The initial uptake of tetrakis(dimethylamido)hafnium after the inhibitor pyridine (100 Pa; a layer with a one-molecule gap in each cell wherever it stays) on bare C54-TiSi2(001) versus amorphous HfO2 with 6.7 OH per nm² (precursor at 10 Pa) was studied in transition-state theory on rev-vdW-DF2//r2SCAN+rVV10 (no better than guessing on published processes) (remark: this method missed its lab check on sticking probabilities; first steps on ideal surfaces, not a film's selectivity; one patch of a glass that a learned potential made; the slab has a lower form; this approach missed its lab check on selectivity; uptake on TiSi2(001) is rough), where its base-10 logarithm of the TiSi2(001)-to-HfO2 uptake rate ratio at 150 °C equals -23.6, its base-10 logarithm of the TiSi2(001)-to-HfO2 uptake rate ratio at 250 °C equals -21.2 and its base-10 logarithm of the TiSi2(001)-to-HfO2 uptake rate ratio at 350 °C equals -19.4.